DFT-HSE06 predicts that the (11-20) surface of Ba2NiZn (space group R3m) (6.5 Å film) has a DOS near EF (about ±0.2 eV) of 0.656 states/eV per atom.